Calculated properties

| crystal | symmetry | system | theory | net magnetization [μB/atom] |
|---|---|---|---|---|
| YCr₂Ge₂ | No. 139 | at p = 7.5 GPa | r2SCAN+rVV10 | 0.0 |